{"compound": "SnSrTi2O6", "space_group": "P4/mmm", "method": "DFT (PBEsol)", "harmonic average of the effective mass of holes over crystal directions [m_0]": 0.441}